Computed values

## MnAs (manganese arsenide) (Pnma)
PBE results
mean density of states in a window of roughly ±0.2 eV centred on EF: 0.561 states/eV per atom
spin polarization near the Fermi level: -39.82 %
maximum local spin moment: 1.740 μB
experimental value: MnAs (NiAs type, P63/mmc): ordered moment 3.4 μB (for Mn)

## Mo (molybdenum), thin (001)-oriented layer, thickness ≈ 8 Å, W substituted for the outermost Mo
PBEsol results
mean density of states in a window of roughly ±0.2 eV centred on EF: 1.305 states/eV per atom

## Cu3Au-type CdPt3, (111) facet, film 6.9 angstroms in thickness
vdW-DF-C09 results
mean density of states in a window of roughly ±0.2 eV centred on EF: 0.984 states/eV per atom

## C2MoSi (R3m), (11-20) facet, film 7.8 angstroms in thickness
PBE results
mean density of states in a window of roughly ±0.2 eV centred on EF: 0.472 states/eV per atom

## Ge2LaPd2 (I4/mmm), (100) facet, film 8.8 angstroms in thickness
PBEsol+SOC results
mean density of states in a window of roughly ±0.2 eV centred on EF: 0.642 states/eV per atom

## TiCoSi (P-62m), (10-10) surface, 20.6 Å film
PBEsol results
mean density of states in a window of roughly ±0.2 eV centred on EF: 0.849 states/eV per atom

## Cu2NiSn (Cmcm), (001) facet, film 6.5 angstroms in thickness
PBE results
mean density of states in a window of roughly ±0.2 eV centred on EF: 0.569 states/eV per atom

## MoPt2-type Pt2V (Immm), (001) facet, film 4.2 angstroms in thickness
PBE results
mean density of states in a window of roughly ±0.2 eV centred on EF: 1.896 states/eV per atom